Calculated properties

Within r²SCAN, CdZn2Se3 [Imm2] is found to have a lowest optical phonon at the zone centre (negative if imaginary) of 51.21 cm⁻¹, a mean electronic relative permittivity of 6.492 and a long-wavelength refractive index (mean over directions) of 2.548.
Cu3Pt [Pm-3m] (+2% [110] uniaxial strain) was studied in MEAM (force field), where its lowest optical phonon at the zone centre (negative if imaginary) equals 101.8 cm⁻¹.
Within r²SCAN, SnCa3F2 [Cmcm] is found to have a computed band gap of 1.27 eV.
HfZr3O8 [Pmm2] was studied in GGA-PBEsol (remark: without LO-TO splitting), where its top optical phonon equals 943 cm⁻¹.